First-principles data

crystal; space group; case; functional; result
CdBe2O3; Pca21; -; r2SCAN meta-GGA; net magnetization 0.00 μ_B/atom
LaCoB4; Pbam; -; r2SCAN meta-GGA; cell volume per atom 10.7 Å³/atom
F8SeTi; P2_1/c, No. 14; -; r²SCAN+rVV10; "density 3.32 g/cm³; energy relative to the most stable decomposition products -7 meV atom⁻¹; cohesive energy Ec 4.22 eV atom⁻¹"
GeLiMgNbO6; R3, No. 146; -; DFT (PBEsol); formation energy from the elements -2.37 eV atom⁻¹
HO10V4; Aem2, No. 39; -; r²SCAN+U; cell volume per atom 12.3 Å³/atom
In2MoO5; P2_1/c, No. 14; -; r2SCAN meta-GGA; cell volume per atom 12.0 Å³/atom
B2S2Te; Cmcm, No. 63; -; r²SCAN+rVV10; "density 2.82 g/cm³; energy relative to the most stable decomposition products 267 meV atom⁻¹; cohesive energy Ec 4.38 eV atom⁻¹"
AgTaSb2S6; P21; -; r²SCAN+rVV10; "density 5.17 g/cm³; energy relative to the most stable decomposition products 20 meV atom⁻¹; cohesive energy Ec 4.10 eV atom⁻¹"
TiTe3 (titanium tritelluride); P2_1/m, No. 11; (001) surface plane; r²SCAN+rVV10; WF 4.83 eV
Mo3N5SiSn; P-3, No. 147; -; r²SCAN+rVV10; formation energy from the elements -0.69 eV atom⁻¹
CoCu3Ni; R3m, No. 160; -; r2SCAN meta-GGA; "density 9.19 g/cm³; energy relative to the most stable decomposition products 53 meV atom⁻¹; cohesive energy Ec 4.17 eV atom⁻¹; density of states at the Fermi level 0.55 per eV per atom"
AlMnSi; P4/nmm, No. 129; no spin; r2SCAN meta-GGA; formation energy from the elements -0.32 eV atom⁻¹
Fe4LiN4; P-43m, No. 215; -; r2SCAN meta-GGA; "maximum local moment m_max 3.32 Bohr magnetons; μ0M 0.00 T; absolute DOS spin polarization at EF 0.00 %; E(lowest non-FM order) − E(FM) -408 meV per magnetic atom"
Co2InTi2; P4/mbm, No. 127; (110) surface plane; r2SCAN meta-GGA; surface energy per unit area 1.78 J/m^2
AsC3Sc5; Cmcm, No. 63; -; r2SCAN meta-GGA; formation energy from the elements -0.85 eV atom⁻¹
Au2NV; P3m1, No. 156; -; r2SCAN meta-GGA; "density 14.44 g/cm³; energy relative to the most stable decomposition products 145 meV atom⁻¹; cohesive energy Ec 4.61 eV atom⁻¹; density of states at the Fermi level 0.25 per eV per atom"
CoNi3Si8; Pm-3m, No. 221; (111) surface plane, no spin; r2SCAN meta-GGA; WF 4.83 eV
Ta4Mn5CoAl2; Amm2; (110) surface; r2SCAN meta-GGA; surface energy per unit area 2.45 J/m^2
AlSr; Cmcm, No. 63; -; the learned potential PET-MAD, at its own relaxed structure and not DFT's; "volume after relaxation with a machine learning potential 33.48 Å³/atom; ML-potential energy of formation for structures optimised with the same potential -0.226 eV atom⁻¹; energy relative to competing phases from a machine-learning potential at its own optimized geometries 36 meV atom⁻¹"
BaZnSnSe4; P4mm; -; r2SCAN meta-GGA; formation energy from the elements -0.92 eV atom⁻¹
RbAu (rubidium auride); Cmcm, No. 63; -; r2SCAN meta-GGA; computed band gap 0.34 eV
AuScSi; F-43m, No. 216; -; r2SCAN meta-GGA; bulk modulus 117 GPa
BiRuO4; P-1; -; HSE06 hybrid DFT; computed band gap 2.01 eV
CoFe3Sb4; P-3m1, No. 164; -; r2SCAN meta-GGA; formation energy from the elements 0.06 eV atom⁻¹
C2HfO5; I-4m2, No. 119; -; r²SCAN+rVV10; "density 5.24 g/cm³; energy relative to the most stable decomposition products 389 meV atom⁻¹; cohesive energy Ec 6.38 eV atom⁻¹"
Cd3Cu2O5; C2/c, No. 15; -; r²SCAN+U; bulk modulus 145 GPa
C3Fe2V2; C2/m, No. 12; (20-3) surface plane; r2SCAN meta-GGA; WF 4.49 eV
AgBSe3Zn; C222_1, No. 20; -; r²SCAN+rVV10; formation energy from the elements -0.34 eV atom⁻¹
MnSiO3 (manganese metasilicate); R-3, No. 148; (11-23) surface plane; r²SCAN+U; surface energy per unit area 0.88 J/m^2
CoPd2Ti; P4/mmm, No. 123; double counting: fixed, bands: r2scan, kelvin: 600; r²SCAN+DMFT at 600 K with a fixed double counting, paramagnetic; "PM-state E_gap (DMFT) 0.0 eV; DMFT long-time local moment along one axis in the paramagnetic state, maximum over sites 0.47 Bohr magnetons"
Bi2CaGe2; Pbcm, No. 57; -; r2SCAN meta-GGA; net magnetization 0.00 μ_B/atom
MnFe(PO4)2; Pmc21; -; r²SCAN+U; "density 3.65 g/cm³; energy relative to the most stable decomposition products 11 meV atom⁻¹"